DFT results

Compound, Symmetry, Functional, Lowest optical phonon at the zone centre (negative if imaginary) [cm⁻¹]
GeSSe, "P3m1, trigonal", DFT (LDA), 34.64